DFT results

Calculations on electrons in monoclinic AlNbO4 (C2/m) with HSE06 + SOC yield a thermoelectric power (TEP) at 300 K with doping of 1e+18 per cubic centimetre of -617 μV/K, a thermoelectric power (TEP) at 300 K with doping of 1e+19 per cubic centimetre of -419 μV/K, a thermoelectric power (TEP) at 300 K with doping of 1e+20 per cubic centimetre of -225 μV/K and a thermoelectric power (TEP) at 300 K with doping of 1e+21 per cubic centimetre of -69 μV/K.